Computed values

LuScNi2Ga4 intermetallic (space group No. 38) was studied in optB88-vdW (remark: doubtful: it includes the strain energy of another functional's geometry), where its enthalpy of formation equals -0.63 eV/atom.
A neutral Se vacancy (site 3 of 3) in a sheet of In3GaSe3S (32-atom cell, from the pure elements) was studied in HSE06, where its formation energy equals 2.16 eV.
Within r2SCAN, Ca6HfSe5S3 (space group No. 42) is found to have a calculated band gap of 2.40 eV.
Within HISS, a (110) slab of lanthanum oxide La2O (space group No. 123) (film 12.8 angstroms in thickness) is found to have a calculated band gap of 0.00 eV.
A (010) slab of perovskite bismuth indate (space group No. 33) (film 8.4 angstroms in thickness) was studied in HSE06, where its calculated smallest direct gap equals 3.891 eV.
Within HSE06, a neutral missing Hf atom (next to 8 Ru) in Hf3Ru2Ir intermetallic (space group No. 123) (simulation box of 24 atoms) is found to have a DOS within ~0.4 eV of EF of 0.208 states/eV per atom.
Within PET-OMat-S (machine-learned potential), the yttrium tungsten carbide YWC2 (space group No. 62) is found to have a cell volume per atom of 13.1 Å³ per atom.
Within HSE03, the (100) surface of SrRuIrGa2 (space group I-4m2) (12.7 Å film) is found to have a calculated band gap of 0.00 eV.
Hf replacing Sr in BaSr2Pd intermetallic (space group No. 63) (site fraction 1/12) was studied in r2SCAN, where its energy of substitution equals 1.46 eV.
Co substituting for Sn in ilmenite-type ZnSnO3 (space group R-3) (1 in 8) was studied in r²SCAN+rVV10, where its net μ_spin per cell equals 5 μB and its largest local magnetic moment (spin contribution) equals 3.156 μB.
spinel cadmium aluminate was studied in PBEsol, where its bulk modulus B0 equals 187 GPa.
A neutral missing Cu atom (site 2 of 3) in Ca2YCu9 intermetallic (space group No. 12) (36-atom host supercell, chemical potentials taken from the elemental phases) was studied in HSE06 (remark: doubtful: it includes the strain energy of another functional's geometry), where its formation energy equals 0.91 eV.
Within MACE-MPA-0 (machine-learned potential), Mg2Sc2Pd5Pt7 intermetallic (space group No. 121) is found to have a cell volume per atom of 16.0 Å³ per atom.
Within r²SCAN+D4, thiodithiazyl dichloride (space group No. 4) is found to have a calculated smallest direct gap of 2.015 eV.
Sc2SiSe (space group No. 63) was studied in LDA (remark: doubtful: it includes the strain energy of another functional's geometry), where its enthalpy of formation equals -1.36 eV/atom.
Within HSE06, ordered In0.5Ga0.5Se (space group No. 2) is found to have an electron band mass of 0.16 mₑ.